H3PO4 attack with Si–N bond breaking at the SiF2-NH site of a SiF2NH(SiH2NH)3 ring cluster representing silicon nitride in aqueous medium, 3 further explicit waters, etchant at 1 mol/L, associative path
functional: LC-ωPBE-D3(BJ)/SMD//B3LYP-D4
remark: this method missed its lab check
Gibbs energy of the reactant complex relative to the separated reactants (25 °C): 23.2 kJ/mol
Gibbs energy of the first transition state relative to the separated reactants (Si-O forms and H transfer, 25 °C): 45.7 kJ/mol
Gibbs energy of the first intermediate relative to the separated reactants (adduct, 25 °C): -15.7 kJ/mol
Gibbs energy of the second intermediate relative to the separated reactants (adduct, 25 °C): -11.8 kJ/mol
Gibbs energy of the second transition state relative to the separated reactants (Si-N breaks, 25 °C): 24.8 kJ/mol
Gibbs energy of the product complex relative to the separated reactants (25 °C): -42.4 kJ/mol

amorphous Ga-Zn oxide (Ga:Zn = 1:2), Zn atom (bonded to 4 O; 3.90 Å from the defect) at an O vacancy (charge +2; the missing O was bonded to 1 Ga and 2 Zn; nearest metals Zn at 2.1 Å, Zn at 2.1 Å, Ga at 2.5 Å, Zn at 2.9 Å and Zn at 3.3 Å)
functional: HSE06 on r²SCAN geometries
remark: such values missed their lab check; a learned potential made the glass; includes a lasting rearrangement of the glass
quadrupole coupling C_Q of ⁶⁷Zn: -11.6 MHz